First-principles data

| Formula | System | Functional | Remark | Result |
|---|---|---|---|---|
| missing O atom near the interface of amorphous La$_2$O$_3$ with amorphous SiO$_2$ | 0.3 Å into the amorphous SiO2 from interface 1, total charge 0, reaction: the O vacancy + H2 → 2 H on its cations | r2SCAN | one path at one site in one model; the H2 is bound to the site; the start is hardly a minimum; not checked against measurements | initial-state energy on the reaction path, measured from the bare neutral site and isolated H$_2$ 0.39 eV |
| missing O atom near the interface of amorphous Al$_2$O$_3$ with amorphous SiO$_2$ | 2.6 Å into the amorphous Al2O3 from interface 1, total charge 0, reaction: the O vacancy + H2 → 2 H on its cations | HSE06 | one path at one site in one model; not checked against measurements | initial-state energy on the reaction path, measured from the bare neutral site and isolated H$_2$ 1.03 eV; E$_{TS}$ − E(site⁰) − E(H$_2$, gas) 1.36 eV; energy of the reaction-path end point relative to the neutral site and H$_2$ at infinite separation -0.98 eV |
| an O vacancy near the interface of amorphous HfO2 on amorphous In3GaZn2O8 | 2.0 Å into the amorphous In3GaZn2O8 from interface 2, total charge 0, reaction: the O vacancy + H2 → 2 H on its cations | r2SCAN+rVV10 | one path at one site in one model; only one step of a longer route, starting from an intermediate; not checked against measurements | initial-state energy on the reaction path, measured from the bare neutral site and isolated H$_2$ 0.67 eV; E$_{TS}$ − E(site⁰) − E(H$_2$, gas) 1.29 eV |
| missing O atom near the interface of amorphous Hf$_{0.5}$Zr$_{0.5}$O$_2$ with amorphous SiO$_2$ | 1.9 Å into the amorphous SiO2 from interface 1, total charge 0, reaction: Si-Si + H2 → Si-H + H-Si | RPBE | one path at one site in one model; may include a change elsewhere in the stack; not checked against measurements | initial-state energy on the reaction path, measured from the bare neutral site and isolated H$_2$ 0.34 eV; E$_{TS}$ − E(site⁰) − E(H$_2$, gas) 2.93 eV; energy of the reaction-path end point relative to the neutral site and H$_2$ at infinite separation 1.13 eV |
| single O vacancy near where noncrystalline Al$_2$O$_3$ meets the (11$\bar{2}$0) face of ZnO | 3.8 Å into the ZnO from interface 1, total charge 0, reaction: the O vacancy + H2 → 2 H on its cations | r2SCAN | one path at one site in one model; not checked against measurements | initial-state energy on the reaction path, measured from the bare neutral site and isolated H$_2$ 1.76 eV; E$_{TS}$ − E(site⁰) − E(H$_2$, gas) 2.01 eV; energy of the reaction-path end point relative to the neutral site and H$_2$ at infinite separation 0.45 eV |
| regular Hf–O bond near the HfSiO$_4$/Si(001) interface | 1.4 Å into the amorphous HfSiO4 from interface 1, the upper (001) face of Si against HfSiO4, total charge 0, reaction: Hf-O + H2 → Hf-H + H-O | r2SCAN+rVV10 | one path at one site in one model; not checked against measurements | initial-state energy on the reaction path, measured from the bare neutral site and isolated H$_2$ 0.10 eV; E$_{TS}$ − E(site⁰) − E(H$_2$, gas) 2.66 eV; energy of the reaction-path end point relative to the neutral site and H$_2$ at infinite separation 2.42 eV |
| an O vacancy near the interface of HfO2/SiO2 on Si0.75Ge0.25(001) strained to Si | 0.3 Å into the Si0.75Ge0.25 from interface 1, the upper (001) face of Si0.75Ge0.25 against SiO2, total charge 0, reaction: Si-Si + H2 → Si-H + H-Si | HSE06 | one path at one site in one model; not checked against measurements | initial-state energy on the reaction path, measured from the bare neutral site and isolated H$_2$ -0.20 eV; E$_{TS}$ − E(site⁰) − E(H$_2$, gas) 2.21 eV; energy of the reaction-path end point relative to the neutral site and H$_2$ at infinite separation 0.55 eV |
| O-vacancy defect near the HfO$_2$(100) (orthorhombic)/SiO$_2$ (amorphous) interface | 0.3 Å into the orthorhombic HfO2 from interface 1, total charge 0, reaction: the O vacancy + H2 → 2 H on its cations | RPBE | one path at one site in one model; the bonds that change differ from those named; not checked against measurements | initial-state energy on the reaction path, measured from the bare neutral site and isolated H$_2$ 0.47 eV; E$_{TS}$ − E(site⁰) − E(H$_2$, gas) 2.07 eV; energy of the reaction-path end point relative to the neutral site and H$_2$ at infinite separation 0.25 eV |
| vacant O site near the interface between SiO$_2$ and relaxed Si$_{0.25}$Ge$_{0.75}$(001) | 0.1 Å into the Si0.25Ge0.75 from interface 1, total charge 0, reaction: Si-Si + H2 → Si-H + H-Si | HSE06 | one path at one site in one model; may include a change elsewhere in the stack; the reactants have a lower arrangement; not checked against measurements | initial-state energy on the reaction path, measured from the bare neutral site and isolated H$_2$ 0.21 eV |
| an O vacancy near the interface of SiO2 on Si0.5Ge0.5(001) strained to Si | 5.7 Å into the amorphous SiO2 from interface 1, total charge 0, reaction: Si-Si + H2 → Si-H + H-Si | HSE06 | one path at one site in one model; the reactants have a lower arrangement; not checked against measurements | initial-state energy on the reaction path, measured from the bare neutral site and isolated H$_2$ 0.63 eV |
| regular Hf-O bond near the interface of HfO$_2$ on In-terminated InP(001) | 3.0 Å into the amorphous HfO2 from interface 1, the upper cation-terminated (001) face of InP against HfO2, total charge 0, reaction: Hf-O + H2 → Hf-H + H-O | HSE06 | one path at one site in one model; the bonds that change differ from those named; may include a change elsewhere in the stack; not checked against measurements | initial-state energy on the reaction path, measured from the bare neutral site and isolated H$_2$ 0.46 eV; E$_{TS}$ − E(site⁰) − E(H$_2$, gas) 0.98 eV; energy of the reaction-path end point relative to the neutral site and H$_2$ at infinite separation 0.36 eV |
| regular Ge-O bond adjacent to the HfO$_2$/Ge(001) interface | 0.0 Å into the Ge from interface 1, the upper (001) face of Ge against HfO2, total charge 0, reaction: Ge-O + H2 → Ge-H + H-O | HISS | one path at one site in one model; the bonds that change differ from those named; an end point may not be fully relaxed; the path dips below its start; not checked against measurements | initial-state energy on the reaction path, measured from the bare neutral site and isolated H$_2$ 0.13 eV |
| near-interface oxygen vacancy at the Al$_2$O$_3$/In$_{0.5}$Ga$_{0.5}$As(001) interface with cation termination | 5.8 Å into the amorphous Al2O3 from interface 1, the upper cation-terminated (001) face of In0.5Ga0.5As against Al2O3, total charge 0, reaction: the O vacancy + H2 → 2 H on its cations | HISS | one path at one site in one model; not checked against measurements | initial-state energy on the reaction path, measured from the bare neutral site and isolated H$_2$ 0.94 eV; E$_{TS}$ − E(site⁰) − E(H$_2$, gas) 1.09 eV; energy of the reaction-path end point relative to the neutral site and H$_2$ at infinite separation -1.12 eV |